DFT results

Task: estimate the PET-OMat-S (machine-learned potential) result for CSi<sub>7</sub> (space group R3m).
Answer: heat of formation 0.2 eV per atom

Q: What does DFT (PBE) give for EuS (space group Fm-3m)?
A: The largest single-site spin moment (m<sub>max</sub>) is 7.053 μB.

Q: What does DFT (PBE) give for Hf2Zr3SiCN3 (space group Imm2) (remark: doubtful: it includes the strain energy of another functional's geometry)?
A: The heat of formation is -1.2 eV per atom.

Q: What does DFT (PBE) give for In<sub>2</sub>YAlN<sub>4</sub> (space group P3m1) (+0.75% biaxial strain in the (0001) plane)?
A: The volume is 15 Å³/atom.